DFT results

| Crystal | Symmetry | Functional | Result |
|---|---|---|---|
| rhombohedral Ba₈PtS₃I₄ | No. 166 | r2SCAN+rVV10 | Ba 5p orbital occupancy per atom 6.0; occupied Ba 5p band centre relative to E_F -14.69 eV; Pt 5d orbital occupancy per atom 9.5; occupied Pt 5d band centre relative to E_F -3.10 eV; S 3p orbital occupancy per atom 5.4; occupied S 3p band centre relative to E_F -3.95 eV |
| Ti5NbZn2 | I4/mmm | r²SCAN | Ti 3d orbital occupancy per atom 3.0; occupied Ti 3d band centre relative to E_F -1.20 eV; Nb 4d orbital occupancy per atom 4.7; occupied Nb 4d band centre relative to E_F -1.42 eV; Zn 3d orbital occupancy per atom 9.9; occupied Zn 3d band centre relative to E_F -7.13 eV |
| tetragonal LaFeIrGe₂ | No. 119 | r²SCAN | La 5d orbital occupancy per atom 2.2; occupied La 5d band centre relative to E_F -2.87 eV; La 4f orbital occupancy per atom 0.2; occupied La 4f band centre relative to E_F -2.09 eV; Fe 3d orbital occupancy per atom 6.6; occupied Fe 3d band centre relative to E_F -3.06 eV |
| monoclinic CaNi(SO₄)₂ | No. 12 | r2SCAN+U | Ni 3d orbital occupancy per atom 8.2; mean energy of the filled nickel 3d states measured from the valence band edge -2.37 eV; S 3p orbital occupancy per atom 1.2; mean energy of the filled sulfur 3p states measured from the valence band edge -6.41 eV; O 2p orbital occupancy per atom 5.0; mean energy of the filled oxygen 2p states measured from the valence band edge -3.19 eV |